First-principles data

Q: What does hybrid DFT (HSE06) give for B$_3$Fe$_2$Ru (R32)?
A: The E$_f$ is 0.18 eV per atom.

Task: estimate the r²SCAN+D4 result for SSe$_2$Te$_2$Zn$_5$ (P1) (P1 order with 67% unlike pairs).
Answer: V/N 23.9 Å³ per atom